Computed values

formula; symmetry; system; method; remark; result
α-quartz O2Si; -; S–Li defect pair (S(O)–Li(i)), spin state with total moment 0 μB for defect charge +1 and 1 μB for defect charge 0; DFT-HSE06; "a lower electronic state was found; one charge is never the lowest (negative U); the pair isn't bound at some charges; such values missed their lab check"; Franck–Condon shift d_FC in charge state +1, from the geometry of charge state 0 4.72 eV
amorphous phase of In-Ga-Zn-O with 1:4:1 cation stoichiometry; -; "O atom (neighbours Ga at 1.86 Å (which has 4 O), Ga at 1.89 Å (4 O), Ga at 2.06 Å (4 O); H at 2.28 Å; 2.28 Å from the defect) at interstitial H (charge -1; as H on metal; nearest metals Ga at 1.7 Å, Ga at 1.8 Å, Ga at 2.6 Å, Zn at 2.7 Å and In at 3.1 Å)"; LAK ΔSCF on r2SCAN geometries; "not checked against measurements; a learned potential made the glass; usually not the lowest form at this charge; without the cell's charged background, about 0.2 eV higher per unit of positive charge"; O 1s BE shift vs. mean O BE of the defect-free film -0.19 eV
the reaction Si3H8* → SiH3SiH2* + SiH3* on Si-terminated tetragonal MoSi2(112) precovered with 5.6 I per nm²; -; 1.24 nm² cell; harmonic transition-state theory on RPBE//rev-vdW-DF2; "the barrier may be far too high, as the path may not begin at the reactant's lowest pose; the surface itself rearranges; the layer rearranges into a higher form than its reference, and a lower one may exist; the search may have missed a lower arrangement of the layer; only an estimate, as no saddle converged"; log10 of the reactive sticking probability at 300 °C, assuming no blocking by the layer -44.3
AlMo3; Pm-3n; He in an interstitial position, helium pressure of 1 bar, provided no compound is formed; PBEsol on rescaled r2SCAN geometries; not checked against measurements; "log₁₀ solubility of He (He/host atomic ratio) at 100 °C -72.1; log₁₀ solubility of He (He/host atomic ratio) at 400 °C -42.7; log₁₀ solubility of He (He/host atomic ratio) at 800 °C -29.0"
cleavage of NbCl5* into NbCl4* + Cl* on a NbSi2(10-12) slab terminated by Si and pre-covered by 3.3 N(CH3)2 per nm²; -; in-plane cell area 1.53 nm²; harmonic transition-state theory on optB88-vdW//rev-vdW-DF2; "the same calculation in rev-vdW-DF2 missed its lab check on clean surfaces' barriers; the layer rearranges into a higher form than its reference, and a lower one may exist; the saddle has no imaginary mode on a rigid slab; the surface itself rearranges; the search may have missed a lower arrangement of the layer; may be too fast, as any rise to the separated fragments isn't counted"; "decadic logarithm of the forward rate coefficient in s⁻¹ at 200 °C 11.2; decadic logarithm of the forward rate coefficient in s⁻¹ at 300 °C 11.5; decadic logarithm of the forward rate coefficient in s⁻¹ at 400 °C 11.7"
the reaction Rh(Me-amd)(CO)2* → Rh(CH3NC(CH3)NCH2)(CO)2* + H* on Rh(111) precovered with 1.9 Me-amd per nm²; -; 1.57 nm² cell, Me-amd: N,N'-dimethylacetamidinate; r2SCAN+rVV10//rev-vdW-DF2; "the same calculation in rev-vdW-DF2 missed its lab check on clean surfaces' barriers; the slab's lower magnetic state isn't used"; "activation barrier relative to the adsorbed reactant 0.84 eV; transition-state level on the energy profile, with the gas-phase reactant as zero -3.17 eV"
amorphous Ga-Zn oxide (Ga:Zn = 2:1); -; "O atom (bonded to 2 Ga and 1 Zn; 3.71 Å from the defect) at interstitial H (charge -1; as a hydroxyl; nearest metals Ga at 2.4 Å, Ga at 2.4 Å, Ga at 2.7 Å, Zn at 2.8 Å and Ga at 3.1 Å)"; LAK on r2SCAN geometries; "such values missed their lab check; a learned potential made the glass; metals trap two of the electrons; includes a lasting rearrangement of the glass"; ¹⁷O C_Q 5.09 MHz
a-InZnO (In:Zn = 1:3); -; "O atom (neighbours In at 2.16 Å (which has 5 O), In at 2.21 Å (5 O), In at 2.32 Å (5 O), Zn at 2.48 Å (5 O); 1.65 Å from the defect) at an O vacancy (charge +2; the missing O was bonded to 3 In and 1 Zn; nearest metals In at 2.0 Å, Zn at 2.3 Å, In at 2.4 Å, In at 2.7 Å and In at 3.5 Å)"; HSE06 on r2SCAN geometries; "such values missed their lab check; a learned potential made the glass; includes a lasting rearrangement of the glass"; "¹⁷O C_Q -2.39 MHz; η_Q 0.23"
fluorinated bixbyite Y2O3(111), with 9.3 F per nm²; -; recoil ejection of O from the surface, kick along the outward normal to the O atom, which has 3 O-Y bonds to the surface and lies 0.35 Å below the highest atom, 1.94 nm² cell at 0 K, one trajectory after a recoil of 10.97 eV; r2SCAN molecular dynamics; -; "potential energy gain after 50.41 fs 8.87 eV; potential energy gain after 62.06 fs 9.10 eV"
rutile GeO2; P42/mnm; Ga–Si defect pair (Ga(Ge)–Si(Ge)), C2v-symmetric defect, net charge -1; PBEsol at r2SCAN's lattice; -; ⟨d(Si–O)⟩ over 4 O neighbors of the defect Si 1.780 Å
excess oxygen atom in a-Ti42C17N41; -; energetically preferred site, mean of the cells; DFT-r2SCAN; "a most stable site has a host atom moved to another place, and a lower one may have been missed; a learned potential made the glass"; "O–host nearest-neighbor distance 1.87 Å; O coordination number 3.3"
zinc-blende GaP; F-43m; Ru on Ga's site, charge -1, spin 1, about C3v symmetry, nucleus: Ru with 4 P at 2.27 to 2.32 Å, part of the defect and with the most spin; r2SCAN on HSE06 geometries; the ground state is unsure; Voronoi spin population of the atom 1.039 electrons
PtSi; Pnma; freestanding [100]-oriented nanowire, 1.17 nm in diameter,, 40-atom Pt20Si20 repeat unit, axial transport at 300 K; RPBE on rescaled r2SCAN geometries; "not checked against measurements; partly reconstructed from the ideal cut"; "ballistic conductance for a Fermi level shift of -0.2 eV 5.01 G₀; ballistic conductance for a Fermi level shift of -0.1 eV 4.22 G₀; ballistic conductance for a Fermi level shift of +0.1 eV 5.19 G₀; ballistic conductance for a Fermi level shift of +0.2 eV 4.15 G₀"
NbC; Fm-3m; Bi migration by the vacancy mechanism, on C's site, paired with a vacancy of C; DFT-r2SCAN; -; "Bader charge on Bi in the most stable configuration -0.55 e; magnetic moment of Bi in the lowest-energy state 0 Bohr magnetons; ΔV_rel (ground state) 19.5 Å^3; d_min(Bi-Nb) in the lowest-energy configuration 2.57 Å; d_min(Bi-C) in the lowest-energy configuration 3.05 Å"
bare Ti(0001); -; "surface Ti atom (bonded to H and 9 Ti, and to 2 O of the adsorbate; 0.1 Å below the adsorbate-free surface's top heavy atom) beside reacted HCOOH (split into CHO2 (on Ti) and H (on Ti)), coverage 0.84 per nm²"; r2SCAN ΔSCF on r2SCAN+rVV10 geometries; "its lab check passed, but had no case like this; other products may be lower"; "Ti 2p3/2 binding energy (referenced to the Fermi level, calibrated to one measured line) 453.90 eV; Ti 2p3/2 relative binding energy (substrate line set to zero) 0.17 eV; ΔBE_initial(Ti 2p3/2) vs. substrate peak 0.28 eV; final-state component of the Ti 2p3/2 CLS (referenced to the substrate line) -0.11 eV"
ZrSSe(S-Zr-Se)/SnS2 in AbC BcA stacking, ZrSSe on top and its atoms listed from the bottom; -; stacking written from the bottom layer up, anion sites capitalized, lattice mismatch fully accommodated by strain; HSE06-D3(BJ) on r2SCAN+rVV10 geometries; "not checked against measurements; sensitive to the layer spacing, which this method didn't relax"; E_rel (reference: AbC AbC stacking) 23.58 meV per unit cell
zircon (O4SiZr); -; diffusion of O-site S via O vacancies, path: the lowest for long-range travel, charge +2; DFT-PBEsol; not checked against measurements; "minimum eigenvalue of ΔP_ij = P_ij(saddle) − ⟨P_ij(ground state)⟩, averaged over orientations, P being the elastic dipole tensor (positive for expansion) -8.5 eV; ΔP_2 (ΔP_1 ≤ ΔP_2 ≤ ΔP_3), principal values of the saddle-point elastic dipole minus the orientation-averaged ground-state dipole, positive = expansive 11.6 eV; max. principal value of the migration dipole tensor, transition state minus orientational average of the ground state (> 0 for expansion) 17.4 eV"
amorphous phase of In-Ga-Zn-O with 10:1:1 cation stoichiometry; -; "O atom (bonded to 3 In and 1 Ga; 2.95 Å from the defect) at an O vacancy with one H 2.5 Å away (charge -1; as H on metal; the missing O was bonded to 3 In and 1 Ga; the metals nearest to the vacant site are Ga at 1.6 Å, In at 2.1 Å, In at 2.2 Å, In at 2.4 Å and In at 3.6 Å)"; DFT-r2SCAN; "such values missed their lab check; a learned potential made the glass; the structure isn't a minimum in HSE06; metals trap two of the electrons, and in HSE06 such forms are almost never as stable as charge +1"; "¹⁷O C_Q -2.06 MHz; η_Q 0.45"
•N≡Si2Ga dangling bond with an added H, near the interface of Si3N4 on polar-face Al0.25Ga0.75N; -; 1.3 Å into the a-Si3N4 layer from interface 1 with the (0001) metal face of Al0.25Ga0.75N; DFT-r2SCAN; "one site in one model; shallow levels aren't counted; a lower structure may be missing; a form with H as a separate proton is probably lower"; sole stable charge state within the Al0.25Ga0.75N band gap 0.00 e
polar o-ZrO2 with 6.25% of the cations replaced by Ce; -; ε_xx = ε_yy = +1% referred to the polar phase's (111) plane, this phase's own lowest-energy orientation, one SQS realization, Zr30Ce2O64; DFT-PBEsol; not checked against measurements; relative energy with respect to the ferroelectric Pca2_1 film 0.0 meV per formula unit
(2×1)-reconstructed Si(100) surface with each dimer atom capped by a single H; -; "band of the C-C stretch of CH3 bonded to C (mixed with the rock of CH3 bonded to C; bend of CH bonded to two C and Ru; the lower in wavenumber of 2 such; one mode per cell) at the reacting site after the step Si-H* + Ru(EtCp)(dmpd) → Si-Ru(EtCp)* + Hdmpd (dmpd = 2,4-dimethylpentadienyl), in-plane cell area of 1.2 nm²"; rev-vdW-DF2; the product may have lower forms; harmonic vibrational wavenumber ν̃ 964 1/cm
bare monoclinic ZrO2(-111); -; "Cl atom (bonded to Ta; Cl-Ta 2.31 Å; one of 2 alike) of intact adsorbed TaCl5, coverage 0.75 per nm²"; r2SCAN ΔSCF on r2SCAN+rVV10 geometries; not checked against measurements; "Cl 2p3/2 BE shift from the 5-atom average of Cl bonded to Ta in gas-phase TaCl5 -1.91 eV; initial-state part of the Cl 2p3/2 BE shift, referenced to Cl bonded to Ta in gaseous TaCl5, mean over 5 such atoms -0.80 eV; ΔE_FS(Cl 2p3/2) relative to the mean over 5 Cl atoms bonded to Ta in gaseous TaCl5 -1.11 eV"
Ir(CH2CHCH2)(CO)3(ads) → Ir(CH2CHCH)(CO)3(ads) + H(ads) on Ir(211) at a H precoverage of 5.5 nm⁻²; -; in-plane cell area 1.82 nm²; rev-vdW-DF2; this method missed its lab check on clean surfaces' barriers; transition-state level on the energy profile, with the gas-phase reactant as zero -2.40 eV
the aqueous cleavage of the Hf-O bond of Hf(OH)3-OZr(OH)3 (a cluster model of doped or mixed HfO2) by HF2⁻; -; 3 further explicit waters, etchant at 1 mol/L, a path on which the metal first binds the new group; ωB97M-V/C-PCM//B3LYP-D4; "this method missed its lab check; includes the metal's uptake of water; the metal may hold too few waters; forms with a further bridge, which can be much lower, were left out"; product-complex free energy at 25 °C, referenced to the free reactants -217.0 kJ mol⁻¹